Computed values

| compound | symmetry | case | functional | calculated E_g^dir [eV] |
|---|---|---|---|---|
| AcHO2 | P2_1, No. 4 | (100) surface plane, film 17.0 angstroms in thickness | HSE06 | 4.593 |
| ZnFrAs | P-6m2, No. 187 | (11-20) surface plane, film 8.5 angstroms in thickness | HSE06 | 1.603 |